* Cr3C2 (Cmcm), Mo substituting for Cr (site 2 of 2), 1 in 18: LDA D(E) averaged from about 0.4 eV below to about 0.4 eV above EF 0.774 states/eV per atom